Simulation summary

## palladium, (001)-oriented film, about 10 Å thick, with Cu for the outermost Pd
LDA results
calculated electronic band gap: 0.00 eV

## rhombohedral Ga₂Al₃As₄Sb [R3m]
PBE+D3 results
calculated electronic band gap: 0.29 eV